SnZnMg30O32 [P4/mmm]
functional: Boltzmann equation in r²SCAN+U
lattice thermal conductivity anisotropy κ_max/κ_min at 300 K (r2SCAN+U): 1.13
lattice thermal conductivity κl along the lowest-conductivity direction, calculated with r²SCAN+U at 300 K: 9.53 W/m·K
mean relative phonon linewidth at 300 K (r2SCAN+U): 1.4 %
average lattice thermal conductivity at 300 K from the Boltzmann transport equation with r2SCAN+U: 9.95 W/m·K

wurtzite CdSe [P63mc]
functional: derived from AMSET without the carriers' screening of phonons (r²SCAN's bands fitted to HSE06's, with spin-orbit coupling), and from the phonons' Boltzmann equation (r²SCAN)
ZT at optimal n-type doping (T = 300 K, calculated κL): 0.011

NbSr5N5 [Pbcm]
functional: r²SCAN
max. principal κL (300 K, BTE, r2SCAN): 2.99 W/m·K

BeAg2GeS4 [I-4]
functional: r²SCAN
mean atomic volume: 20 Å³/atom

WGdBa2O6 [Fm-3m]
functional: Meep, on r²SCAN
contrast for dense lines and spaces on the mask: 100 %
two-pitch best-focus delta of the mask: 14.8 nm

NaHf2ZrN4 [R3m]
functional: r²SCAN with spin-orbit coupling
r2SCAN mean spin splitting at EF: 5 meV

Gd2Si2O7 [P21/c]
functional: r²SCAN
calculated Eg: 4.5 eV

D022-Ga3Ti
functional: G0W0 from r²SCAN
excited-electron lifetime at 2 eV from one-shot GW: 8.1 fs
electron λ_inel (2 eV, G₀W₀): 2.6 nm
electron λ_inel (5 eV, G₀W₀): 1.4 nm
hot-hole lifetime at 2 eV (G0W0): 7.3 fs
hole λ_inel (2 eV, G₀W₀): 6.0 nm

InYBa2Se5 [Cmc21], (1 1 3) facet
functional: r²SCAN
remark: may be polar
specific surface energy: 0.5 J/m2

Pd2Si [I4/mmm], (1 1 2) facet
functional: r²SCAN
work function φ: 4.8 eV
experimental value: Pd2Si (P-62m): work function 5.1 eV

Ga2BaSiSe6 [P1], (1 0 0) facet
functional: r²SCAN
remark: may be polar
specific surface energy: 0.5 J/m2

SrCuTeF [P4/nmm]
functional: HSE
net magnetization: 0.0 Bohr magnetons per atom